According to harmonic transition-state theory on rev-vdW-DF2, the reaction CH2CH* → C2H2* + H* on Al-terminated Ni2Al3(10-11) (remark: this method missed its lab check on barriers) has a log10(k_1/s⁻¹), forward step, T = 200 °C of 7.2, a log10(k_1/s⁻¹), forward step, T = 300 °C of 8.3, a log10(k_1/s⁻¹), forward step, T = 400 °C of 9.0 and a 300 °C reverse rate constant per site at unit coverages, log10(k/s⁻¹) of 4.3. At the HSE06 level, N on O's site with added H near the interface of amorphous SiO2 on amorphous InGaZnO4 (model 2) (at a depth of 3.5 Å in amorphous InGaZnO4 from interface 2) (remark: one site in one model; shallow levels aren't counted; the passivant doesn't stay bonded at the defect; includes a wider rearrangement of the stack; a more oxidized form may be more stable; a charge that is stable in HSE06 wasn't tried in r2SCAN; its depth differs with its charge) shows a thermodynamically stable charge state with E_F at the valence band maximum of amorphous InGaZnO4 of 6 e and a stable charge state with the Fermi level at the conduction band minimum of a-InGaZnO4 of 0.00 e. According to r²SCAN, a Zn atom (bonded to 5 O; to 6 O without the defect; 2.30 Å from the defect) at an O vacancy holding one H (charge -1; as H on metal; the missing O was bonded to 4 Zn; nearest metals Zn at 1.7 Å, Zn at 1.8 Å, Zn at 2.3 Å, Zn at 3.2 Å and Zn at 3.4 Å) in amorphous In-Zn oxide (In:Zn = 1:2) (remark: not checked against measurements; a learned potential made the glass; it may ionize in a larger cell; metals trap two of the electrons, and in HSE06 such forms are almost never as stable as charge +1; includes a lasting rearrangement of the glass; without the cell's charged background, about 0.2 eV higher per unit of positive charge; with the core hole its sign may differ) has an initial-state Zn 1s core-level binding energy shift relative to the Zn average in the defect-free film of 0.44 eV and an initial-state Zn 1s core-level binding energy shift relative to the same atom in the defect-free structure of 0.48 eV. At the r²SCAN level, an O atom (bonded to 2 In and 2 Zn; 2.75 Å from the defect) at an O vacancy with one H 2.2 Å away (charge -1; as H on metal; the missing O was bonded to 1 In, 1 Ga and 2 Zn; the metals nearest to the vacant site are Ga at 1.7 Å, Zn at 1.8 Å, Zn at 2.3 Å, In at 2.4 Å and Zn at 2.9 Å) in amorphous InGaZnO4 quenched at 3 K/ps (remark: not checked against measurements; a learned potential made the glass; metals trap two of the electrons, and in HSE06 such forms are almost never as stable as charge +1; without the cell's charged background, about 0.2 eV higher per unit of positive charge; with the core hole its sign may differ) shows an initial-state O 1s core-level binding energy shift relative to the O average in the defect-free film of -0.03 eV and an initial-state O 1s core-level binding energy shift relative to the same atom in the defect-free structure of -0.16 eV. At the ωB97M-V/SMD//B3LYP-D4 with no outer waters level, [Hf(C5H7O2)2(OH)2(H2O)] in aqueous solution (pentagonal bipyramidal, singlet, ligand bound by 4 carbonyl O; ligand, in any protonation state: acetylacetonate) shows a HOMO energy of -8.939 eV, a LUMO level (possibly a diffuse orbital) of 0.478 eV, a solvation free energy (continuum model) of -97.1 kJ/mol and an electric dipole moment of 8.01 D. At the harmonic transition-state theory on optB88-vdW//rev-vdW-DF2 level, the elementary step MoOCl4* → MoCl4* + O* on CO-covered Mo(321) with 7.2 preadsorbed CO per nm² (simulation cell of 1.11 nm² in the surface plane) (remark: the same calculation in rev-vdW-DF2 missed its lab check on clean surfaces' barriers; the layer rearranges into a higher form than its reference, and a lower one may exist; it may split as it lands; the saddle has no imaginary mode on a rigid slab; may be too fast, as any rise to the separated fragments isn't counted; further bonds break past the saddle) shows a log10(k_1/s⁻¹), forward step, T = 200 °C of 10.6, a log10(k_1/s⁻¹), forward step, T = 300 °C of 11.0 and a log10(k_1/s⁻¹), forward step, T = 400 °C of 11.2. At the r²SCAN level, the complex formed by the Ni interstitial and substitutional Zn in Si (minimum-energy configuration at every charge state) (remark: the spin is unsure) shows a V_rel (q = 0) of 3.7 Å3, a rate of change of formation energy with (001) in-plane biaxial tensile strain at charge 0 of -28 meV/%, a lowest slope of formation energy vs. tensile strain among defect orientations, uniaxial stress along [110], charge 0 of -46 meV/% and a strain sensitivity of the defect formation energy under [110] uniaxial tensile stress, signed maximum over orientations (q = 0) of 20 meV/%. At the ωB97M-V//ωB97X-D3(BJ) level, gaseous ScCl2(NiPr2) (name: dichloro(diisopropylamido)scandium) (remark: not checked against measurements) shows a vertical IE of 8.23 eV, an adiabatic ionization energy of 7.74 eV, a vertical electron affinity (VEA) of 0.11 eV, an adiabatic EA of 1.01 eV and a VDE (anion) of 1.37 eV. According to HISS, V_O+NH near the interface of amorphous Al2O3 on amorphous InGaZnO4 (at a depth of 0.7 Å in amorphous InGaZnO4 from interface 2) (remark: one site in one model; a metastable level in HSE06; the passivant doesn't stay bonded at the defect; includes a wider rearrangement of the stack; an unsure charge correction; the same calculation in HSE06 missed its lab check) has a (+6/+4) charge transition level above the VBM of amorphous InGaZnO4 of 1.83 eV. At the rev-vdW-DF2 level, Nb in place of one Ni atom 4.4 Å below the Ni-terminated δ-Ni2Si(100) surface (axes b < a < c) shows a Nb height above the topmost atoms of the clean surface of -4.17 Å, an off-centre displacement of the niobium atom of 0.24 Å, a minimum Nb–Si interatomic distance of 2.55 Å, a minimum Nb–Ni interatomic distance of 2.59 Å, an AIM atomic charge q_Nb of 0.98 e and a max. host atom displacement of 0.38 Å. At the r2SCAN+rVV10//rev-vdW-DF2 level, the reaction 12 ScSi(s) + [Sc(N(CH3)2)3]2(g) → 8 ScH2(s) + 6 ScN(s) + 12 SiC(s) + 10 H2(g) (remark: this method missed its lab check, putting depositions too far uphill) shows an E_elec(products) − E_elec(reactants) of -20.47 eV, a reaction Gibbs energy at 200 °C with all gaseous species at partial pressures of 1 bar of -27.03 eV, a reaction Gibbs energy at 300 °C with all gaseous species at partial pressures of 1 bar of -27.61 eV and a reaction Gibbs energy at 400 °C with all gaseous species at partial pressures of 1 bar of -28.22 eV. According to r²SCAN, B-doped Si3Ge (P-4m2, 1.04% of Si sites substituted, 3.8×10²⁰ cm⁻³) (ordered-alloy host, neutral dopant superlattice, 4 Si nearest neighbors, lattice fixed at the undoped r2SCAN value, -42m site, without SOC) (remark: not checked against measurements; another form is close in energy, and other methods may prefer it) has a VBM shift upon doping, with host-core alignment of 0.043 eV, a retained spectral weight at the valence band maximum (VBM) of 99 %, a B-projected weight of the valence-band edge of 1.1 %, a dopant-induced CB edge shift (host-core reference) of 0.015 eV, a remaining spectral weight at the bottom of the conduction band of 100 % and a B-projected weight of the conduction-band edge of 0.0 %. At the harmonic transition-state theory on r2SCAN+rVV10//rev-vdW-DF2 level, the reaction Sc(cyclo[CCHCHCHCH])Cp2* → ScCp2* + cyclo[CCHCHCHCH]* on Sc/Si-terminated ScSi(010) (axes c < a < b) (remark: the same calculation in rev-vdW-DF2 missed its lab check on barriers; the saddle has no imaginary mode on a rigid slab; the barrier may be too low, as DFT didn't follow the whole path) shows a 300 °C reverse rate constant per site at unit coverages, log10(k/s⁻¹) of 5.6. According to binary-encounter-Bethe (BEB) theory on Hartree-Fock orbitals with an ωB97M-V threshold, gaseous Hf(OiPr) (name: isopropoxohafnium) (remark: not checked against measurements; its ionization threshold is unsure) has a Maxwell-averaged electron ionisation rate coefficient ⟨σv⟩ at T_e = 2 eV of 3.2e-15 m³/s and a Maxwell-averaged electron ionisation rate coefficient ⟨σv⟩ at T_e = 5 eV of 4.5e-14 m³/s. At the transition-state theory on RPBE with r2SCAN+rVV10's prefactor level, a single Cu adatom at a close-packed step, with Ge in every second site of its edge, of Cu(100) (remark: the same calculation in r2SCAN+rVV10 missed its lab check on barriers; the added element's arrangement is assumed) shows an edge-diffusion jump rate per path along the base of the step at 25 °C of 1.1e+07 s⁻¹, an edge-diffusion jump rate per path along the base of the step at 100 °C of 1.4e+08 s⁻¹, an edge-diffusion jump rate per path along the base of the step at 250 °C of 2.6e+09 s⁻¹ and an edge-diffusion jump rate per path along the base of the step at 400 °C of 1.3e+10 s⁻¹. At the r²SCAN level, Be on Ga's site next to Sc on Ga's site in wurtzite GaN (space group P63mc) (charge 0, Cs symmetry, local vibrational mode: the 5th highest of 5, in a phonon gap) (remark: its lab check passed, but had no case like this) shows a ν_harm(¹⁵N) − ν_harm(¹⁴N) for substitution of one N at a distance of 1.67 Å from the defect Be of -4.4 cm-1. According to r²SCAN, cubic Al1 Ni1 (space group Pm-3m) (under uniaxial tension along [221], all other stress components relaxed) has a true stress at 1% tensile strain of 2.61 GPa, a true stress at 2.5% tensile strain of 6.33 GPa, a true stress at 5% tensile strain of 11.7 GPa and a true stress at 7.5% tensile strain of 16.2 GPa. According to transition-state theory on r2SCAN+rVV10 with PBEsol's prefactor, a single Sb atom adsorbed at an A-type, square-microfaceted step of Hf(0001) (remark: this method missed its lab check on barriers; the program warned about an electronic state; the slab's magnetism may be an artefact) has an edge-diffusion jump rate per path along the base of the step at 25 °C of 2.6e+07 s⁻¹, an edge-diffusion jump rate per path along the base of the step at 100 °C of 2.4e+08 s⁻¹, an edge-diffusion jump rate per path along the base of the step at 250 °C of 3.1e+09 s⁻¹ and an edge-diffusion jump rate per path along the base of the step at 400 °C of 1.3e+10 s⁻¹. At the DD-PBE0 on HSE06 geometries level, the complex formed by a substitutional Na impurity at the Mg site and a substitutional N impurity at the O site in Mg1 O1 (charge +1, spin 1/2, about Cs symmetry, nucleus: Na with 5 O at 2.20 to 2.23 Å and 1 N at 2.70 Å, part of the defect, 2.7 Å from the atom with the most spin) (remark: this charge is never the stable one; the isotropic part lacks core polarization) shows an isotropic ²³Na HFCC of -1.00 MHz and a ²³Na dipolar hyperfine coupling T (A∥ = a_iso + 2T) of 0.61 MHz. According to r²SCAN, an O atom (bonded to 3 In; 2.56 Å from the defect) at an O vacancy with one H 4.3 Å away (charge -1; as H on metal; the missing O was bonded to 2 In and 1 Ga; the metals nearest to the vacant site are In at 1.8 Å, In at 2.0 Å, In at 2.2 Å, In at 2.3 Å and In at 3.8 Å) in amorphous InGaO_x (In/Ga = 2/1) (remark: not checked against measurements; a learned potential made the glass; it may ionize in a larger cell; metals trap two of the electrons, and in HSE06 such forms are almost never as stable as charge +1; without the cell's charged background, about 0.2 eV higher per unit of positive charge; with the core hole its sign may differ) has an initial-state O 1s core-level binding energy shift relative to the O average in the defect-free film of 0.01 eV and an initial-state O 1s core-level binding energy shift relative to the same atom in the defect-free structure of 0.10 eV. At the r²SCAN level, a substitutional Sc impurity at the Mg site in MgAl2O4 spinel shows an unpaired electron count at charge +1 of 0.0 and an unpaired electron count at charge 0 of 1. According to transition-state theory on RPBE with PBEsol's prefactor, one adsorbed W atom on a (0001)-oriented Ti substrate compressed by 1.5% along both in-plane directions (remark: not checked against measurements; functionals disagree on its spin) has a per-path rate constant for hopping in the lowest-barrier direction at 25 °C of 6.4e+09 s⁻¹, a per-path rate constant for hopping in the lowest-barrier direction at 100 °C of 1.9e+10 s⁻¹ and a per-path rate constant for hopping in the lowest-barrier direction at 250 °C of 6.7e+10 s⁻¹. According to r2SCAN+rVV10, the reaction O-H* + AlMe2(OiPr) → O-AlMe(OiPr)* + CH4 (first ligand exchange) on hydroxylated wurtzite ZnO(0001) with 5.6 bridging OH/nm² (1.08 nm² slab cell) (remark: not checked against measurements; the polar slab has an unscreened field) has an adsorption energy of the reactant before it reacts (negative values mean binding) of -3.06 eV, a reaction energy with both reactants and products at infinite separation of -3.54 eV, a reaction energy for the lowest-energy site found, between separated reactants and separated products of -3.97 eV, a reaction energy ΔE, separated reactants → adsorbed products (before desorption) of -3.83 eV and an E_des (product) of 0.29 eV. At the PBEsol level, Mg-doped polar orthorhombic HfO2 (Pca2₁) with Mg on 6.25% of cation sites and charge-compensating vacancies on 3.12% of O sites ((111) film with ε_xx = ε_yy = -2% in the film plane, one Hf30Mg2O62 SQS supercell, all polar units switched together via the tetragonal phase) (remark: not checked against measurements; the tetragonal structure is distorted) shows a polarisation switching barrier of 37.3 meV per formula unit, an energy of the switched state relative to the initial state, with the dopant sites unchanged of 11.9 meV per formula unit and a spontaneous polarization P_s (half the switched charge along c) of 48.5 μC/cm2. At the HSE06 level, complex of one indium vacancy and 2 hydrogen atoms near the a-HfO2/a-In2O3 interface (at a depth of 3.0 Å in amorphous In2O3 from interface 1) (remark: one site in one model) shows a net spin moment of the cell at charge -1 of 0.00 μB. At the rev-vdW-DF2//r2SCAN+rVV10 level, the reaction Zr-O-H* + SiH3(NiPr2) → Zr-O-SiH3* + HNiPr2 (next cycle's ligand exchange; following O-H* + ZrCl4 → O-ZrCl3* + HCl and then O-ZrCl3* + H2O → O-ZrCl2(OH)* + HCl and then O-ZrCl2(OH)* + H2O → O-ZrCl(OH)2* + HCl and then O-ZrCl(OH)2* + H2O → O-Zr(OH)3* + HCl; the grafted Zr is bonded to one O and one OH of the surface) on α-cristobalite SiO2(101) with a single-silanol density of 4.9 nm⁻² (periodic cell with a 1.63 nm² cross section) (remark: r2SCAN+rVV10 missed its lab check on barriers; a higher saddle may lie on the way; the by-product is still bonded) shows a reverse barrier from the adsorbed products of 0.51 eV and an overall barrier height including desorption, max(E_j − E_i) over all states i and later states j of 0.59 eV. According to ωB97X-D3(BJ), the transition state of the gas-phase abstraction Co(Me-amd)2 + H → Co(CH3NC(CH2)NCH3)(Me-amd) + H2 (quintet path; Me-amd: N,N'-dimethylacetamidinate) has a magnitude of the imaginary vibrational frequency of 1477 cm-1, a Σq_Hirshfeld (atoms of reactant 1) of 0.01 e and an integrated spin density on the atoms of reactant 1 of 3.58. At the r²SCAN level, the 12 O atoms (those within 4 Å of the defect) at an O vacancy (charge 0; the missing O was bonded to 2 In and 2 Zn; nearest metals In at 1.7 Å, In at 2.0 Å, Zn at 2.1 Å, Zn at 2.5 Å and In at 3.6 Å) in amorphous InZnO_x (In/Zn = 1/1) (remark: not checked against measurements; a learned potential made the glass) shows an average initial-state O 1s core-level binding energy shift relative to the same atoms in the defect-free structure of 0.04 eV. At the optB88-vdW//rev-vdW-DF2 level, the reaction Ir(EtCp)(cod)* → Ir(cyclo[C(CHCH3)CHCHCHCH])(cod)* + H* on Ir(211) precovered with 7.7 NH per nm² (1.82 nm² cell, cod: 1,5-cyclooctadiene) (remark: the same calculation in rev-vdW-DF2 missed its lab check on clean surfaces' barriers; the clean surface was searched harder than the layer; it binds differently on the clean surface) shows a TS energy shift, covered minus clean surface, gas-referenced of 3.56 eV. According to harmonic transition-state theory on rev-vdW-DF2, Co–CH3C(O)CC(CH3)O bond cleavage, Co(CH3C(O)CC(CH3)O)* → Co* + CH3C(O)CC(CH3)O*, on Co/Si-terminated CoSi2 (110) (remark: this method missed its lab check on barriers; the barrier may be too low, as DFT didn't follow the whole path) has a log10(k_1/s⁻¹), forward step, T = 200 °C of 8.7, a log10(k_1/s⁻¹), forward step, T = 300 °C of 9.4 and a log10(k_1/s⁻¹), forward step, T = 400 °C of 9.9. At the r2SCAN+rVV10 level, the reaction 1/2 S2(g) → S(surface) on initially clean W(110) after adsorption of 3.5 S atoms per nm² (lateral cell area of 0.85 nm²) (remark: this method missed its lab check) shows an avg. reaction energy, zero to current coverage of -4.20 eV and an avg. reaction energy, initial coverage 1.2 nm⁻², final coverage as stated of -4.26 eV. At the HSE06 level, a Si atom (bonded to 5 O at 1.66 to 1.80 Å; 2.6 Å from the defect's centre; 0.5 Å into the amorphous SiO2 from the interface) at an O vacancy (charge +2; 2.0 Å into the amorphous SiO2 from the interface) in a stack of (001)-oriented monoclinic HfO2 on amorphous SiO2 (remark: one small model of the interface; atoms move off their sites) shows a ground-state Si partial charge from intrinsic atomic orbitals of 1.72 e.